DFT results

fluorinated monoclinic HfO2(-111), with 18.3 F per nm², ligand transfer F* + SnCl2 → Cl* + SnFCl, which hands Cl to a top Hf atom (originally bonded to 5 F and 3 O), 1.31 nm² cell; r2SCAN+rVV10 (remark: this method missed its lab check on barriers; a lower path may exist; the barrier may be largely the molecule's release from another site; the products lie above the transition state; the saddle covers only part of the step; the starting site has a lower form; the surface is metastable, as it has a lower form); activation energy from the adsorbed state 0.91 eV; relative energy of the transition state, with the separated reactants as zero -0.23 eV
Si(110), with one H on each top Si atom, etch step (*Si)(*SiH)2Si(OH) + HF(g) → (*SiH)2SiF(OH) + *SiH (HF breaking the Si-Si back bond), 1.25 nm² cell; r2SCAN+rVV10 (remark: this method missed its lab check on barriers); activation energy from the adsorbed state 1.98 eV; transition-state energy minus the sum of the isolated reactant energies 1.53 eV; activation energy of the reverse reaction 2.49 eV
SrO termination of the clean tetragonal SrTiO3(001) surface, etch step SF4(g) → F (on 2 Sr) + F (on 3 Sr and 1 Ti) + SF2 (on 2 O and 2 Sr), with the surface's Ti-O, Sr-O and Sr-O parted (SF4 breaking its S-F bond), 1.21 nm² cell; rev-vdW-DF2//r2SCAN+rVV10 (remark: not checked against measurements; the path starts from an adduct; the saddle covers only a later part of the step); forward activation energy, relative to the initial state (IS) 0.02 eV; relative energy of the transition state, with the separated reactants as zero -2.71 eV
β-phase Si3N4(0001) at coverages of 6.0 NH2 nm⁻² and 6.0 NH nm⁻², reaction N-Ta(NtBu)(NEt2)2* + N2H4 → N-Ta(NtBu)(NEt2)(NHNH2)* + HNEt2 (co-reactant's ligand exchange; following N-H* + Ta(NtBu)(NEt2)3 → N-Ta(NtBu)(NEt2)2* + HNEt2; the grafted Ta is bonded to one NH of the surface), 1.50 nm² cell; rev-vdW-DF2//r2SCAN+rVV10 (remark: r2SCAN+rVV10 missed its lab check on barriers; a higher saddle may lie on the way); activation energy from the adsorbed state 0.94 eV; energy of the activated complex with the isolated reactants taken as zero 0.46 eV; backward activation energy from the adsorbed product complex 0.43 eV